* MoSi2 in I4/mmm, No. 139, Mo_Si antisite paired with an Si interstitial, lowest such form found: PBEsol + dilute-defect thermodynamics (remark: not checked against measurements; may not be converged with the cell's size) effective formation energy at 300 °C in the stoichiometric crystal 8.70 eV, apparent activation energy of defect formation at 300 °C for a 0.2 at.% Mo excess 5.37 eV, apparent activation energy of defect formation at 300 °C for a 0.2 at.% Si excess 11.08 eV
* Hf2Si in I4/mcm, No. 140, silicon self-interstitial, in an open site, not as a dumbbell, lowest such form found: PBEsol + dilute-defect thermodynamics (remark: not checked against measurements) effective formation energy at 300 °C in the stoichiometric crystal 4.51 eV, apparent activation energy of defect formation at 300 °C for a 0.2 at.% Hf excess 6.81 eV, apparent activation energy of defect formation at 300 °C for a 0.2 at.% Si excess 2.79 eV